Gd$_{2}$BiO$_{2}$ (gadolinium bismuth oxide) (No. 139), Ta atom occupying a Gd lattice site, 25% Ta-doped
functional: MGGAC
electronic DOS in a window of about ±0.4 eV centered on the Fermi energy: 0.282 states/eV per atom
spin polarization P close to the Fermi level: 23.25 %
total magnetic moment per cell: 21.45 μ_B
highest spin moment of any atom: 6.816 μ_B

intermetallic Ca$_{3}$Cu$_{2}$Al$_{7}$ (No. 12), (100) surface plane, 9.0 Å thick
functional: SG4
electronic DOS in a window of about ±0.2 eV centered on the Fermi energy: 0.473 states/eV per atom

Ca$_{4}$AuSnN$_{2}$ (calcium gold tin nitride) (No. 38), (110) surface plane, 5.7 Å thick
functional: DFT-HSE06
theoretical direct band gap: 0.579 eV

intermetallic TaNi (No. 129), (001) surface plane, 11.5 Å thick
functional: DFT-HSE06
theoretical bandgap energy: 0.00 eV

Sr2HfSnO6 (I4/m)
functional: DFT-PBEsol
remark: doubtful
m$_{h}$* (harmonic average over directions): 2.078 m_0

Sb4STe5, sheet
functional: rev-vdW-DF2
remark: doubtful
ionization potential (IP): 5.05 eV

LaRhGeO (No. 129), (100) surface plane, 10.3 Å thick
functional: DFT-r2SCAN
electronic DOS in a window of about ±0.2 eV centered on the Fermi energy: 0.239 states/eV per atom

TaWCN (No. 187), neutral N vacancy defect, 32 atoms per supercell, pure elements as reference
functional: PET-MAD-S 1.6 (machine-learned potential)
formation energy E$_{f}$: 2.28 eV